DFT results

* aqueous [Ru(C3H2O4)2(OH)(H2O)]²⁻, octahedral, doublet, ligand bound by 4 carboxyl O; ligand, in any protonation state: malonate: B3LYP-D4/C-PCM with 12 explicit outer waters mean bond length from Ru to the ligand's carboxyl O 2.041 Å, mean bond length from Ru to hydroxide 1.995 Å, mean bond length from Ru to water 2.126 Å, number of hydrogen bonds donated to the outer waters 3, number of hydrogen bonds accepted from the outer waters 9